DFT results

Crystal & Symmetry & Functional & SR exact-exchange weight from optimal tuning [%] & Wannier spread Ω of the orbital used for tuning [Å²] \\
\hline
CdNa$_3$OF$_3$ & P4/mmm, no. 123 & an optimally tuned hybrid (PBE-based) & 22.8 & 1.16 \\
spinel MgY$_2$Te$_4$ & - & an optimally tuned hybrid (PBE-based) & 40.1 & 3.18 \\
ordered Ba0.5Ca0.5Ga2O4 & Imm2 & an optimally tuned hybrid (PBE-based) & 28.0 & 1.10 \\
GaPO4 & I41 & an optimally tuned hybrid (PBE-based) & 35.1 & 0.85 \\
Sb$_2$Si$_3$S$_6$ & P$\bar{1}$, no. 2 & an optimally tuned hybrid (PBE-based) & 24.5 & 2.74 \\
chalcopyrite GaLiTe$_2$ & - & an optimally tuned hybrid (PBE-based) & 35.0 & 2.89 \\
MgSnB$_2$O$_6$ & R$\bar{3}$, no. 148 & an optimally tuned hybrid (PBE-based) & 31.5 & 0.89 \\
orthorhombic perovskite GaYO$_3$ & - & an optimally tuned hybrid (PBE-based) & 26.2 & 1.16 \\
Ta$_4$HfLu$_7$Li$_4$O$_{23}$N & P1, no. 1 & an optimally tuned hybrid (PBE-based) & 21.9 & 1.70 \\
MgTe & P4$_2$/mnm, no. 136 & an optimally tuned hybrid (PBE-based) & 44.4 & 2.81 \\
PbSr$_3$Te$_4$ & Pm$\bar{3}$m, no. 221 & an optimally tuned hybrid (PBE-based) & 33.8 & 4.77 \\